Crystal, Space group, System, Method, "Longitudinal modulus, as AMSET was given it [GPa]"
CdTe2, Pnnm, "temperature: 600, bands: hse06, carriers: holes, doping: 19", strained cells' stresses (r²SCAN+rVV10), 61
Ca2Sn, Pnma, "temperature: 600, bands: hse06, carriers: electrons, doping: 19", strained cells' stresses (r²SCAN), 59
Cu3CsO2, "P-3m1, No. 164", "temperature: 300, bands: hse06, carriers: holes, doping: 19", strained cells' stresses (r²SCAN+U), 36